Computed values

At the r2SCAN level, Sc2Ti2BiSb in I4mm shows a lowest optical phonon at the zone centre (negative if imaginary) of 82.03 cm⁻¹.
According to HSE06, BaAg2Ge3 (barium silver germanide) in P6/mmm, No. 191 has a lowest optical phonon at the zone centre (negative if imaginary) of 39.59 cm⁻¹.